DFT results

Within r²SCAN, YIn<sub>5</sub> (Cmmm, no. 65) is found to have a reflectivity at 450 nm of 76 %, a reflectivity at 550 nm of 77 %, a reflectivity at 633 nm of 76 % and a reflectivity at 650 nm of 76 %. Within r²SCAN, La<sub>2</sub>Rh<sub>4</sub>Sn<sub>3</sub>Sb (P-4m2, no. 115) is found to have a reflectivity at 450 nm of 42 %, a reflectivity at 550 nm of 48 %, a reflectivity at 633 nm of 47 % and a reflectivity at 650 nm of 48 %. Within r2SCAN+rVV10, GaGe<sub>2</sub>Bi (I-42d, no. 122) is found to have a reflectivity at 450 nm of 47 %, a reflectivity at 550 nm of 41 %, a reflectivity at 633 nm of 42 % and a reflectivity at 650 nm of 43 %. Within r²SCAN, Ca<sub>2</sub>Rh<sub>2</sub>Sb (C2/c, no. 15) is found to have a reflectivity at 450 nm of 49 %, a reflectivity at 550 nm of 51 %, a reflectivity at 633 nm of 53 % and a reflectivity at 650 nm of 53 %. Within r²SCAN, Hf<sub>2</sub>Zn<sub>2</sub>Sn (Cmmm, no. 65) is found to have a reflectivity at 450 nm of 51 %, a reflectivity at 550 nm of 52 %, a reflectivity at 633 nm of 57 % and a reflectivity at 650 nm of 57 %. Au<sub>3</sub>HfTe<sub>4</sub> (P-43m, no. 215) was studied in r2SCAN+rVV10, where its reflectivity at 450 nm equals 37 %, its reflectivity at 550 nm equals 37 %, its reflectivity at 633 nm equals 31 % and its reflectivity at 650 nm equals 29 %. Within r²SCAN, CePt<sub>3</sub>B (P4mm, no. 99) is found to have a reflectivity at 450 nm of 55 %, a reflectivity at 550 nm of 53 %, a reflectivity at 633 nm of 62 % and a reflectivity at 650 nm of 61 %. La<sub>2</sub>Au<sub>3</sub>ZnIn<sub>4</sub> (P-4m2, no. 115) was studied in r²SCAN, where its reflectivity at 450 nm equals 47 %, its reflectivity at 550 nm equals 50 %, its reflectivity at 633 nm equals 57 % and its reflectivity at 650 nm equals 58 %. Within r²SCAN, Mg<sub>3</sub>Ni<sub>20</sub>P<sub>6</sub> (Fm-3m, no. 225) is found to have a reflectivity at 450 nm of 50 %, a reflectivity at 550 nm of 47 %, a reflectivity at 633 nm of 57 % and a reflectivity at 650 nm of 60 %. ScCo2Sb (Fm-3m) was studied in r²SCAN, where its reflectivity at 450 nm equals 47 %, its reflectivity at 550 nm equals 57 %, its reflectivity at 633 nm equals 52 % and its reflectivity at 650 nm equals 51 %. Within r²SCAN, Nb3Ru4Zn (P4/mmm) is found to have a reflectivity at 450 nm of 58 %, a reflectivity at 550 nm of 61 %, a reflectivity at 633 nm of 57 % and a reflectivity at 650 nm of 57 %. Within r²SCAN, VWRuPt (Pmmm, no. 47) is found to have a reflectivity at 450 nm of 60 %, a reflectivity at 550 nm of 62 %, a reflectivity at 633 nm of 64 % and a reflectivity at 650 nm of 64 %. Y<sub>4</sub>SiSe<sub>3</sub> (Cmmm, no. 65) was studied in r²SCAN, where its reflectivity at 450 nm equals 26 %, its reflectivity at 550 nm equals 29 %, its reflectivity at 633 nm equals 26 % and its reflectivity at 650 nm equals 25 %. Within r²SCAN, Sc<sub>4</sub>SnAsTe<sub>2</sub> (P2/m, no. 10) is found to have a reflectivity at 450 nm of 37 %, a reflectivity at 550 nm of 38 %, a reflectivity at 633 nm of 38 % and a reflectivity at 650 nm of 39 %. Within r²SCAN, Sc<sub>5</sub>SnSe<sub>4</sub> (I4/m, no. 87) is found to have a reflectivity at 450 nm of 36 %, a reflectivity at 550 nm of 39 %, a reflectivity at 633 nm of 36 % and a reflectivity at 650 nm of 35 %. Within r²SCAN, ScMg<sub>2</sub>Cu<sub>3</sub> (P4/mmm, no. 123) is found to have a reflectivity at 450 nm of 47 %, a reflectivity at 550 nm of 68 %, a reflectivity at 633 nm of 72 % and a reflectivity at 650 nm of 73 %. Sn<sub>2</sub>SbSe (P4/mmm, no. 123) was studied in r2SCAN+rVV10, where its reflectivity at 450 nm equals 73 %, its reflectivity at 550 nm equals 69 %, its reflectivity at 633 nm equals 72 % and its reflectivity at 650 nm equals 73 %. GaSnBiTe (R3m) was studied in r2SCAN+rVV10, where its reflectivity at 450 nm equals 46 %, its reflectivity at 550 nm equals 43 %, its reflectivity at 633 nm equals 43 % and its reflectivity at 650 nm equals 43 %. Within r²SCAN, ScZrFe<sub>2</sub> (P4/mmm, no. 123) is found to have a reflectivity at 450 nm of 47 %, a reflectivity at 550 nm of 48 %, a reflectivity at 633 nm of 46 % and a reflectivity at 650 nm of 46 %. Within r²SCAN, Y<sub>6</sub>Al<sub>2</sub>CO (Fm-3m, no. 225) is found to have a reflectivity at 450 nm of 56 %, a reflectivity at 550 nm of 51 %, a reflectivity at 633 nm of 55 % and a reflectivity at 650 nm of 54 %. Sc<sub>4</sub>Ir<sub>2</sub>Ga (R-3m, no. 166) was studied in r²SCAN, where its reflectivity at 450 nm equals 39 %, its reflectivity at 550 nm equals 45 %, its reflectivity at 633 nm equals 46 % and its reflectivity at 650 nm equals 46 %. Within r²SCAN, CaRuSi2 (P21/m) is found to have a reflectivity at 450 nm of 42 %, a reflectivity at 550 nm of 41 %, a reflectivity at 633 nm of 41 % and a reflectivity at 650 nm of 42 %. Within r²SCAN, Pd<sub>2</sub>Cu<sub>2</sub>Al<sub>3</sub> (R-3m, no. 166) is found to have a reflectivity at 450 nm of 42 %, a reflectivity at 550 nm of 28 %, a reflectivity at 633 nm of 69 % and a reflectivity at 650 nm of 73 %. Ga<sub>3</sub>Ge (I4/mmm, no. 139) was studied in r²SCAN, where its reflectivity at 450 nm equals 89 %, its reflectivity at 550 nm equals 89 %, its reflectivity at 633 nm equals 86 % and its reflectivity at 650 nm equals 86 %.